Simulation summary

TlSn$_2$Br$_5$ in I4/mcm, In$_{Sn}$ by r2SCAN+rVV10 => Huang–Rhys parameter S of the defect center 71.7, emission linewidth at RT 0.57 eV
CuMo$_6$S$_8$ in P1 by r2SCAN => calculated density 5.54 g/cm^3, decomposition energy ΔE$_d$ (compound minus competing phases) 37 meV/atom, crystal binding energy relative to isolated atoms 4.83 eV atom⁻¹, DOS at the Fermi level 0.60 per eV per atom
CsNaPd4P4 in Amm2 by r2SCAN => theoretical band gap 0.00 eV
Cu$_2$HfCl$_6$ in P-3 by rev-vdW-DF2 => theoretical band gap 1.91 eV